r2SCAN predicts that a (110) slab of BaW2O6 in Cmcm has a γ_surf of 1.05 J m⁻².
r2SCAN gives TiTa4W3 in Pmmm a net spin moment of 0.00 μB per atom.
HSE06 gives Cu2FeSiSe4 in I-42m a calculated Eg (direct) of 2.23 eV.
r2SCAN gives a (001) slab of InGa2AlO6 in Pna21 (remark: may be polar) a γ_surf of 1.62 J m⁻².
r2SCAN predicts that a (111) slab of PdAu in Pmma has a γ_surf of 1.35 J m⁻².
r²SCAN's bands fitted to HSE06's (with spin-orbit coupling) gives Ag3AsSe4 in I-42m (temperature: 300, bands: hse06, doping: 20) a signed HSE06+SOC energy gap of the underlying bands (negative = overlap) of 0.56 eV.
r2SCAN predicts that a (001) slab of Co9Si4B2 in I-42m has a γ_surf of 2.14 J m⁻².
r2SCAN predicts that Li2RhO3 in C2/m has a density of 5.16 g/cc, a formation energy with respect to competing phases of -10 meV atom⁻¹, an atomization energy per atom of 4.43 eV/atom and an electronic density of states at the Fermi level N(EF) of 0.35 per eV per atom.
r2SCAN predicts that a (130) slab of ThAuAl2 in Cmcm has a work function Φ of 3.57 eV.
r2SCAN gives a (111) slab of CeMoN2 in Pnma a work function Φ of 2.90 eV.
RPBE predicts that the (001) surface of Co9Ge4B2 in I-42m has a γ_surf of 1.41 J m⁻².
r²SCAN+rVV10 predicts that BaAg2Sb2 in P4/nmm has a net spin moment of 0.00 μB per atom.
r²SCAN+rVV10 predicts that InSbTe2 in R3m has a bulk modulus of 26 GPa.
r2SCAN gives the (110) surface of Nb21S8 in I4/m a work function Φ of 3.75 eV.
HSE06 predicts that Mg2Si2As3P in C2 has a net spin moment of 0.00 μB per atom.
r²SCAN+rVV10 predicts that InSbTe3 in P21/m has a density of 6.36 g/cc, an atomization energy per atom of 2.85 eV/atom and an electronic density of states at the Fermi level N(EF) of 0.085 per eV per atom.
r²SCAN+rVV10 predicts that CuSn in P213 has a net spin moment of 0.00 μB per atom.
r²SCAN+rVV10 predicts that Cd8Zn3IrTe12 in P1 has a net spin moment of 0.00 μB per atom.
r²SCAN+rVV10 gives HfTaSe in P4/nmm an atomic volume of 19.9 A^3/atom.
r2SCAN predicts that NaVO2 in R-3m has a shear modulus of elasticity of 85 GPa and a Young's modulus (Y) of 208 GPa.
r²SCAN+rVV10 gives Hf5O2 in C2/c a bulk modulus of 172 GPa.
HSE06 predicts that Ba2SiTe2Se2 in P21/m has a calculated VBM–CBM gap of 2.30 eV.
Experiment gives AgTe (Pnma) a density of 7.61 g/cm³ (empressite, calculated from cell, X-ray). r²SCAN+rVV10 gives empressite (AgTe) a density of 7.55 g/cc, a formation energy with respect to competing phases of 8 meV atom⁻¹ and an atomization energy per atom of 2.89 eV/atom.
r2SCAN gives MoMnB2 in Pmmn a weighted surface energy of the Wulff shape of 2.61 J m⁻², a flatness of the Wulff polyhedron of 1.13, an elongation of the equilibrium morphology of 1.03, a Wadell sphericity of the Wulff polyhedron of 0.91 and an E_f of a 5 nm nanoparticle of -0.286 eV/atom.